DFT results

hexagonal close-packed technetium by DFT-LDA => second-order elastic constant C33 621 GPa, second-order elastic constant C44 146 GPa, second-order elastic constant C66 148 GPa
GdVO₄ (gadolinium vanadate) (space group I4₁/amd) by r²SCAN => second-order elastic constant C33 313 GPa, second-order elastic constant C44 46.0 GPa, second-order elastic constant C66 14.4 GPa